D019 Fe3Ge (space group P63/mmc), Cu-for-Ge substitution, 1/6 substitution by DFT (r2SCAN) => length of lattice vector a 5.168 angstrom, c-axis lattice parameter 4.211 angstrom, mean dopant–neighbour distance over the 12 closest atoms 2.576 angstrom, volume change per atom -0.524 %